We ran r²SCAN+rVV10, averaged at 300 K on Ga2AlGe3As3O18 (P42nm) and found that its mean hole mass is 1.52 mₑ.
We ran r²SCAN, averaged at 300 K, over all directions on magnesium zinc beryllium sulfide (MgZn2Be3S6) (Pna21) and found that its mean hole mass is 1.16 mₑ.